Within r²SCAN ΔSCF on HSE06 geometries, a Zr atom (bonded to 6 O at 1.98 to 2.79 Å; 2.3 Å from the defect's centre; 1.7 Å into the amorphous ZrO2 from the interface) at an O vacancy (charge +2; 1.8 Å into the amorphous ZrO2 from the interface) in a stack of amorphous ZrO₂ on an amorphous Al₂O₃ substrate (remark: atoms' shifts narrowly missed their lab check; one small model of the interface; includes a wider rearrangement of the stack) is found to have a zirconium 3d binding energy minus its average over the interior of the amorphous ZrO₂ lacking the defect of 0.67 eV.